First-principles data

Compound & Space group & Method & Remark & Mean sphere-integrated spin moment per Cr atom [μ_B] \\
\hline
Pd3CrSe4 & P-43m & DFT (r2SCAN) & With all its spins parallel, the crystal lies 0.45 meV per spin above this order in r2SCAN, which is far less than in the model. So its spins don't follow the model, and none of these values can be relied on & 0.64 \\